First-principles data

formula & symmetry & case & functional & result & experiment \\
\hline
AgB & P63/mmc, #194 & - & optB88-vdW & E_f 0.42 eV per atom & - \\
Sc3InAlN5 & I4mm, #107 & - & GGA-PBE & harmonic average of the effective mass of holes over crystal directions 0.342 mₑ & - \\
super-Cmcm indium(III) antimonide & - & - & PET-MAD-S 1.6 (machine-learned potential) & E_f -0.05 eV per atom & InSb (F-43m): formation enthalpy = -30.5 kJ/mol (298.15 K) \\
TaRhCo2 & P4/mmm & +0.75% biaxial strain in the (100) plane & GGA-PBEsol & DOS within ~0.2 eV of EF 0.860 states/eV per atom; average Fermi velocity 3.025 10⁵ m/s; strain-induced change in total energy 1.715 meV/atom; average in-plane normal stress (+ tensile, − compressive) 3.050 GPa & - \\